Computed values

| Compound | Symmetry | Case | Method | Remark | Result |
|---|---|---|---|---|---|
| Cu2PSe4 | #121 | - | optB86b-vdW | - | density of states within about 0.2 eV of the Fermi level 0.836 states/eV per atom |
| intermetallic WAg | #67 | - | DFT (PBEsol) | - | density of states within about 0.2 eV of the Fermi level 0.491 states/eV per atom; mean Fermi velocity 5.631 10⁵ m/s |
| intermetallic Ti4MnCo5(110) surface | #123 | film thickness 4.2 Å | DFT (PBEsol) | - | density of states within about 0.2 eV of the Fermi level 0.973 states/eV per atom; spin polarisation near the Fermi level -1.45 %; largest spin moment on one atom 3.317 μB |
| rhodium zinc germanide Rh2ZnGe | #123 | - | DFT (PBEsol) | - | density of states within about 0.2 eV of the Fermi level 0.376 states/eV per atom; mean Fermi velocity 4.518 10⁵ m/s; shear modulus (Hill average) 56.64 GPa; Young's modulus (Hill average) 155.6 GPa; elastic constant C11 276.4 GPa; elastic constant C12 181.4 GPa |
| magnesium rhodium germanide MgRh4Ge6 | #121 | (001) surface plane, film thickness 9.0 Å | optPBE-vdW | - | density of states within about 0.2 eV of the Fermi level 0.432 states/eV per atom |
| intermetallic Pt4Pd4Zn(110) surface | #139 | film thickness 17.4 Å | DFT-LDA | - | density of states within about 0.2 eV of the Fermi level 1.271 states/eV per atom |
| Al2Cu | - | (010) film, about 8 Å thick ({110} on the underlying cubic axes) | HISS+SOC | doubtful | density of states within about 0.2 eV of the Fermi level 0.211 states/eV per atom |
| CeAl | - | (110) film, about 9 Å thick | DFT (PBEsol) | - | density of states within about 0.2 eV of the Fermi level 3.048 states/eV per atom; spin polarisation near the Fermi level 59.63 %; largest spin moment on one atom 0.940 μB |
| Ti4C2O(001) surface | #12 | film thickness 4.6 Å | DFT (PBEsol) | - | density of states within about 0.2 eV of the Fermi level 0.697 states/eV per atom |
| NbPtPd4 | Cmmm | (100) surface, 7.8 Å film | rev-vdW-DF2 | - | density of states within about 0.2 eV of the Fermi level 0.720 states/eV per atom |
| lanthanum silver tin germanide LaAg2SnGe | #107 | - | r2SCAN meta-GGA | - | density of states within about 0.2 eV of the Fermi level 0.233 states/eV per atom |
| calcium palladium antimonide CaPd2Sb | #62 | (100) surface plane, film thickness 11.3 Å | HISS | - | density of states within about 0.2 eV of the Fermi level 0.401 states/eV per atom |
| intermetallic AgCu3Al2(11-20) surface | #156 | film thickness 6.9 Å | DFT (PBEsol) | doubtful | density of states within about 0.2 eV of the Fermi level 0.334 states/eV per atom |
| silver antimonide Ag8Sb | #139 | (110) surface plane, film thickness 12.3 Å | optPBE-vdW | - | density of states within about 0.2 eV of the Fermi level 0.345 states/eV per atom |
| intermetallic Sc6Au5Ag(010) surface | #65 | film thickness 7.2 Å | r2SCAN meta-GGA | - | density of states within about 0.2 eV of the Fermi level 0.964 states/eV per atom |
| niobium iridium sulfide Nb2IrS6 | #12 | two-dimensional (2D) nanosheet, 2-layer stack | r2SCAN+D3(BJ) | - | density of states within about 0.2 eV of the Fermi level 0.152 states/eV per atom |
| TaSn2Se6 | C2/m | sheet, 2 layers | r2SCAN+D3(BJ) | - | density of states within about 0.2 eV of the Fermi level 0.186 states/eV per atom |
| strontium hafnium phosphide SrHfP2 | #160 | - | r2SCAN meta-GGA | - | density of states within about 0.2 eV of the Fermi level 0.116 states/eV per atom |
| Ti3ZnAl2 | P4/mmm | (101) surface, 10.8 Å film | DFT-LDA | - | density of states within about 0.2 eV of the Fermi level 1.066 states/eV per atom |
| intermetallic NiAu4Cu5(101) surface | #123 | film thickness 11.0 Å | HSE06 hybrid DFT | doubtful | density of states within about 0.2 eV of the Fermi level 0.316 states/eV per atom |
| scandium palladium silicide ScPdSi | #187 | (11-20) surface plane, film thickness 4.2 Å | r2SCAN+SOC | - | density of states within about 0.2 eV of the Fermi level 0.608 states/eV per atom |
| intermetallic PtCu3 | #139 | - | GAM | - | density of states within about 0.2 eV of the Fermi level 0.275 states/eV per atom |
| intermetallic TaPdZn2(110) surface | #123 | film thickness 8.1 Å | DFT (PBEsol) | - | density of states within about 0.2 eV of the Fermi level 0.631 states/eV per atom |
| gold tin antimonide AuSn4Sb2 | #12 | (100) surface plane, film thickness 17.8 Å | r2SCAN meta-GGA | doubtful | density of states within about 0.2 eV of the Fermi level 0.429 states/eV per atom |
| InVSe2 | P-6m2 | (11-20) surface, 4.9 Å film | DFT-LDA | - | density of states within about 0.2 eV of the Fermi level 0.562 states/eV per atom |
| TiCoAl | Cmcm | - | DFT (PBEsol) | - | density of states within about 0.2 eV of the Fermi level 0.699 states/eV per atom |
| intermetallic YScAg4(110) surface | #123 | film thickness 10.1 Å | r2SCAN+rVV10 | - | density of states within about 0.2 eV of the Fermi level 0.568 states/eV per atom |
| calcium manganese antimonide CaMnSb2 | #129 | (100) surface plane, film thickness 4.3 Å | r2SCAN meta-GGA | not the ground state | density of states within about 0.2 eV of the Fermi level 0.301 states/eV per atom; largest spin moment on one atom 3.767 μB |
| MnSnSb2O8 | Cmmm | (010) surface, 3.4 Å film | DFT-LDA | not the ground state | density of states within about 0.2 eV of the Fermi level 0.117 states/eV per atom; spin polarisation near the Fermi level -7.13 %; largest spin moment on one atom 3.660 μB |
| Pt3Cu4 | C2/m | (100) surface, 5.2 Å film | MGGAC | - | density of states within about 0.2 eV of the Fermi level 0.576 states/eV per atom |
| intermetallic TiCo2Al3 | #123 | - | DFT-LDA | - | density of states within about 0.2 eV of the Fermi level 0.526 states/eV per atom |
| hafnium titanium nitride Hf4TiN5 | #87 | (001) surface plane, film thickness 8.9 Å | HSE06 hybrid DFT | - | density of states within about 0.2 eV of the Fermi level 0.284 states/eV per atom |